orthorhombic BaHo₂CoO₅ (space group Pnma) was studied in r2SCAN+U, where its total magnetic moment μ_tot excluding 4f electrons equals 0.00 μB per formula unit.

Within DFT-r2SCAN, cubic Ba₂TmReO₆ (space group Fm3̄m) (remark: 4f levels left out) is found to have a total magnetic moment μ_tot excluding 4f electrons of 2 μB per formula unit, a magnetization excluding 4f moments of 0.16 T and a Fermi-level spin polarization in percent (4f moments excluded) of 100.

triclinic Tb₆RhBr₁₀ (space group P1̄) was studied in r2SCAN+rVV10, where its total magnetic moment μ_tot excluding 4f electrons equals 1 μB per formula unit and its magnetization excluding 4f moments equals 0.022 T.

orthorhombic SrHo₂CuO₅ (space group Pnma) was studied in DFT-r2SCAN, where its total magnetic moment μ_tot excluding 4f electrons equals 0.00 μB per formula unit.

orthorhombic Tb₃NiSi₂ (space group Pnma) was studied in DFT-r2SCAN, where its total magnetic moment μ_tot excluding 4f electrons equals 0.90 μB per formula unit, its magnetization excluding 4f moments equals 0.080 T and its Fermi-level spin polarization in percent (4f moments excluded) equals 22.

Within DFT-r2SCAN, Th2Zn17-type Sm₂Fe₁₅Al₂ (space group R3̄m) is found to have a total magnetic moment μ_tot excluding 4f electrons of 36.91 μB per formula unit, a magnetization excluding 4f moments of 1.59 T and a Fermi-level spin polarization in percent (4f moments excluded) of -51.

Within r2SCAN+rVV10, DyNpPo4 (space group Imm2) is found to have a total magnetic moment μ_tot excluding 4f electrons of 3.69 μB per formula unit, a magnetization excluding 4f moments of 0.21 T and a Fermi-level spin polarization in percent (4f moments excluded) of 42.

Pr2Fe2Si2C (space group C2/m) was studied in DFT-r2SCAN, where its total magnetic moment μ_tot excluding 4f electrons equals 0.00 μB per formula unit.

triclinic SmCo(SeO₃)₂Cl (space group P1̄) was studied in r2SCAN+U, where its total magnetic moment μ_tot excluding 4f electrons equals 0.00 μB per formula unit.

PrMn2Ge2 (space group I4/mmm) was studied in DFT-r2SCAN, where its total magnetic moment μ_tot excluding 4f electrons equals 0.00 μB per formula unit.

tetragonal SmCoAsO (space group P4/nmm) was studied in DFT-r2SCAN, where its total magnetic moment μ_tot excluding 4f electrons equals 0.57 μB per formula unit, its magnetization excluding 4f moments equals 0.10 T and its Fermi-level spin polarization in percent (4f moments excluded) equals 35.

tetragonal Ba₅Ho₈Mn₄O₂₁ (space group I4/m) was studied in r2SCAN+U, where its total magnetic moment μ_tot excluding 4f electrons equals 0.00 μB per formula unit.

BaTm2NiO5 (space group Pnma) was studied in r2SCAN+U, where its total magnetic moment μ_tot excluding 4f electrons equals 0.00 μB per formula unit.

orthorhombic Tb₅CoSb₂ (space group Pnma) was studied in r2SCAN+rVV10, where its total magnetic moment μ_tot excluding 4f electrons equals 0.00 μB per formula unit.

Within r2SCAN+U, monoclinic HoMnTeO₆ (space group C2/c) is found to have a total magnetic moment μ_tot excluding 4f electrons of 0.00 μB per formula unit.

Within DFT-r2SCAN, hexagonal NdVGe₃ (space group P6₃/mmc) is found to have a total magnetic moment μ_tot excluding 4f electrons of 0.00 μB per formula unit.

Within DFT-r2SCAN, orthorhombic PrCoGa (space group Pnma) is found to have a total magnetic moment μ_tot excluding 4f electrons of 0.00 μB per formula unit.

Within DFT-r2SCAN, ErFe6Ge6 (space group P6/mmm) is found to have a total magnetic moment μ_tot excluding 4f electrons of 0.00 μB per formula unit.

Nd4Ni3O8 (space group I4/mmm) was studied in r2SCAN+U, where its total magnetic moment μ_tot excluding 4f electrons equals 0.00 μB per formula unit.

PrMnGeO5 (space group P-1) was studied in r2SCAN+U, where its total magnetic moment μ_tot excluding 4f electrons equals 0.00 μB per formula unit.

Within DFT-r2SCAN, monoclinic Pm₅Re₂O₁₂ (space group C2/m) is found to have a total magnetic moment μ_tot excluding 4f electrons of 0.00 μB per formula unit.

tetragonal Pr₂Bi (space group I4/mmm) was studied in r2SCAN+rVV10, where its total magnetic moment μ_tot excluding 4f electrons equals 0.79 μB per formula unit, its magnetization excluding 4f moments equals 0.094 T and its Fermi-level spin polarization in percent (4f moments excluded) equals -33.

cubic Tb₃Fe₅O₁₂ (space group Ia3̄d) was studied in r2SCAN+U, where its total magnetic moment μ_tot excluding 4f electrons equals 5 μB per formula unit and its magnetization excluding 4f moments equals 0.24 T.

Within DFT-r2SCAN, hexagonal Dy₃CoGaS₇ (space group P6₃) is found to have a total magnetic moment μ_tot excluding 4f electrons of 0.00 μB per formula unit.